| Compound | Space group | System | Method | Remark | Defect formation energy [eV] |
|---|---|---|---|---|---|
| ScGaAlN3 | P3m1 | neutral Al vacancy (site 2 of 2), 36-atom cell, from the pure elements | r2SCAN | doubtful: it includes the strain energy of another functional's geometry | 8.49 |
| ZnHgSeTe | Pmm2 | neutral Se vacancy, +0.5% biaxial strain in the (100) plane ({100} in the parent tetragonal cell), 32-atom supercell, referenced to the pure elements | vdW-DF-cx | doubtful: it includes the strain energy of another functional's geometry | 2.63 |
| Y2InGaAl2N6 | P1 | neutral N vacancy (site 1 of 6), pure-element reservoirs, 36-atom supercell | r2SCAN | doubtful: it includes the strain energy of another functional's geometry | 3.96 |
| Hf2SSe2Te | P3m1 | neutral Hf vacancy (next to 3 Se and 3 Te), pure-element reservoirs, 24-atom supercell | MACE-MPA-0 (machine-learned potential) | doubtful: it includes the strain energy of another functional's geometry | 4.21 |
| Ga4AlAs4Sb | P1 | neutral H interstitial defect, pure-element reservoirs, 30-atom supercell | r2SCAN | doubtful: it includes the strain energy of another functional's geometry | 1.72 |
| TiSiO4 (titanium orthosilicate) | Pnc2 | neutral Ti vacancy, pure-element reservoirs, 24-atom supercell | MACE-MPA-0 (machine-learned potential) | - | 13.52 |
| BaPbHf2O6 | Pmm2 | neutral Ba interstitial, pure-element reservoirs, 30-atom supercell | PBEsol | doubtful: it includes the strain energy of another functional's geometry | 0.87 |
| Hf2PtNiGe2 | P-4m2 | neutral Ni vacancy, pure-element reservoirs, 24-atom supercell | PBE | - | 1.88 |
| TaW3Se8 | Pmm2 | neutral W interstitial, pure-element reservoirs, 24-atom supercell | PBE+D3(BJ) | - | 2.81 |
| SbFeSe3 | R3 | neutral Sb interstitial, pure-element reservoirs, 30-atom supercell | MACE-MPA-0 (machine-learned potential) | - | 0.60 |
| NbW2MoSe8 | Pmm2 | neutral Se vacancy (site 1 of 4), pure-element reservoirs, 24-atom supercell | PBE+D3(BJ) | - | 3.40 |
| Ge6S3Se2Te | P3m1 | neutral Te-on-S antisite defect (site 2 of 3), pure-element reservoirs, 36-atom supercell | SevenNet-0 (machine-learned potential) | doubtful: it relaxed to a cell whose proportions differ from the given one's by over 8% | 0.19 |
| ZrTiO4 | Pmc21 | neutral Ti vacancy, 24-atom cell, from the pure elements | PBE | doubtful: it includes the strain energy of another functional's geometry | 15.33 |
| Ti2CN | R-3m | neutral C vacancy, pure-element reservoirs, 28-atom supercell | PBEsol | - | 0.81 |
| SnSi3Ge4 | P-43m | neutral Si-on-Ge antisite, 32-atom cell, from the pure elements | PET-MAD-S 1.6 (machine-learned potential) | - | 0.05 |
| YbC6 | P63/mmc | neutral N interstitial, 56-atom cell, C-rich | PET-OMat-S (machine-learned potential) | - | -0.53 |
| In2Al3Sb5 | P1 | neutral Al vacancy (site 3 of 3), pure-element reservoirs, 30-atom supercell | PBE | doubtful | 2.21 |
| face-centered cubic gold | - | neutral Au interstitial, pure-element reservoirs, 27-atom supercell | PET-OMat-S (machine-learned potential) | doubtful: the cell, or its vacuum, may be too small for this result | 4.64 |
| tetragonal germanium oxide | - | neutral O interstitial, supercell of 48 atoms, under germanium-rich conditions | PET-OMat-S (machine-learned potential) | - | 6.13 |
| MgCuAl2 | Cmcm | neutral Al interstitial, pure-element reservoirs, 32-atom supercell | r2SCAN | - | 2.03 |
| VWSi2C4 | P3m1 | neutral C vacancy (next to 3 Si and 1 V), 32-atom cell, from the pure elements | PBE+rVV10L | doubtful: it includes the strain energy of another functional's geometry | 1.90 |
| SnMgTiTe4 | - | neutral Ti vacancy in a sheet, 28-atom cell, from the pure elements | WC | doubtful: it includes the strain energy of another functional's geometry | 1.73 |
| Si2CO6 | C2 | neutral O vacancy (site 3 of 3), pure-element reservoirs, 36-atom supercell | PBEsol | doubtful | 5.29 |
| HfZr3O8 | Amm2 | neutral Zr vacancy (site 2 of 2), 24-atom cell, from the pure elements | rSCAN | doubtful: it includes the strain energy of another functional's geometry | 18.64 |
| TeSe | P3221 | neutral Se vacancy, supercell of 24 atoms, under selenium-rich conditions | SevenNet-l3i5+D3(BJ) (machine-learned potential) | - | 0.28 |
| Sr3Zr3Mg2 | P-4m2 | neutral Mg vacancy (8-fold site), pure-element reservoirs, 32-atom supercell | PBE | - | 1.20 |
| TiSi2O6 | C222 | neutral Si-on-Ti antisite defect, pure-element reservoirs, 36-atom supercell | PBEsol | - | 0.81 |
| MgLaGa | P31m | neutral La vacancy, pure-element reservoirs, 27-atom supercell | PET-OMat-S (machine-learned potential) | - | 2.70 |
| In2PAs | P-4m2 | neutral P vacancy, pure-element reservoirs, 32-atom supercell | PBE+D3 | doubtful: it includes the strain energy of another functional's geometry | 2.64 |
| RbTiPBr2 | P-6m2 | neutral Br-on-P antisite defect, pure-element reservoirs, 35-atom supercell | PBEsol | - | -1.74 |
| TeSe5 | P1 | neutral H interstitial defect, supercell of 36 atoms, under tellurium-rich conditions | PBE+D3(BJ) | - | 0.98 |
| B1 indium mononitride | - | neutral N vacancy, supercell of 32 atoms, under indium-rich conditions | PBE+D3(BJ) | doubtful: it includes the strain energy of another functional's geometry | 1.54 |